Calculated properties

| Crystal | Case | Functional | Remark | Formation energy (charge +1) [eV] | Formation energy (charge 0) [eV] |
|---|---|---|---|---|---|
| O vacancy near the interface of SiO₂ on Si₃N₄ | a-SiO₂ side, 5.2 Å from interface 2, site with 2 Si nearest neighbors, Fermi level at the valence band maximum of a-Si₃N₄, O₂ molecule reference | HSE06 | one site in one model; not checked against measurements | 5.52 | 5.28 |